Computed values

formula & system & method & remark & result \\
\hline
bixbyite indium oxide & gallium atom occupying an indium lattice site paired with a zinc atom occupying an indium lattice site (GaIn–ZnIn), charge state -1, on the In site with 6 O neighbors at 2.18 Å and the In site with 6 O neighbors at 2.13–2.23 Å & DFT-r2SCAN & - & mean Bader charge on 2 O atoms at 3.5 Å from the defect centre -1.29 e; Bader charge of one O atom 3.6 Å from the defect center -1.28 e; Bader charge of one In atom 3.9 Å from the defect center 1.94 e; Bader charge of one In atom 4.5 Å from the defect center 1.93 e \\
WCl5 adsorbed on bare Si0.5Ge0.5(100), with buckled dimers (p(2×2)) & coverage 0.82 per nm², reacted: split into WCl3 (on Ge) and 2 × Cl (on Si), 2 W-Cl bonds opened & rev-vdW-DF2//r²SCAN+rVV10 & the same calculation in r2SCAN+rVV10 missed its lab check; one random arrangement of the alloy; other products may be lower & adsorption energy with surface reaction, referenced to the gas-phase molecule (exothermic negative) -2.76 eV \\